Simulation summary

## alpha-tin(II) oxide [#129], hydrogen–vacancy defect pair (Hᵢ–V(O)), charge +1, atom: Sn with 3 O at 2.16 to 2.20 Å, 2.3 Å from the defect
HSE06 ΔSCF on r2SCAN geometries results
remark: such values missed their lab check, which had only other elements; the H fills the vacancy
ΔEB(Sn 3d) relative to the perfect crystal: 0.21 eV

## diamond (carbon), tin–aluminum defect pair (SnC–AlC), charge +1, atom: Sn with 6 C at 1.95 to 2.37 Å and 1 Al at 2.30 Å, part of the defect
PBEsol ΔSCF on r2SCAN geometries results
remark: such values missed their lab check, which had only other elements; one k-point can split like atoms by about 0.3 eV
Sn 3d XPS chemical shift vs. Sn on the C site (q = 0): 1.08 eV

## CuAu-I ordered In₀.₅Ga₀.₅As [#115], vacancy–tin defect pair (VGa–SnIn), In and Ga in alternate (001) planes (the real alloy is mostly random), charge -2, atom: Sn with 4 As at 2.59 to 2.65 Å, part of the defect
r2SCAN ΔSCF results
remark: such values missed their lab check, which had only other elements; one k-point can split like atoms by about 0.3 eV
Sn 3d XPS chemical shift vs. Sn on the In site (q = +1): -0.76 eV
initial-state term of ΔEB(Sn 3d) (reference: Sn on the In site, defect charge +1): -0.76 eV
final-state component of the Sn 3d CLS (vs. Sn_In with q = +1): 0.00 eV

## monoclinic HfO2 [P21/c], Sn on Hf's site next to Ti on Hf's site, charge 0, atom: Sn with 7 O at 2.02 to 2.44 Å, part of the defect
HSE06 ΔSCF on r2SCAN geometries results
remark: such values missed their lab check, which had only other elements
Sn 3d XPS chemical shift vs. Sn on the Hf site (q = 0): 0.00 eV